DFT results

DD-RSH-CAM gives a $\mathrm{Cd_{Sr}}$ center in Aurivillius-phase SrBi$_2$Ta$_2$O$_9$ (space group Cmc2$_1$, No. 36) (remark: this charge state isn't settled) a d$_{min}$(Cd–O), q = +2 of 2.25 Å and an off-centre displacement of the Cd atom at charge +2 of 0.32 Å.

HSE06 gives a $\mathrm{Cd_{Zr}}$ center in HfZrO$_4$ (space group P$\bar{1}$, No. 2) (an ordered alloy) (remark: this charge state isn't settled) a d$_{min}$(Cd–O), q = +2 of 2.12 Å and an off-centre displacement of the Cd atom at charge +2 of 0.26 Å.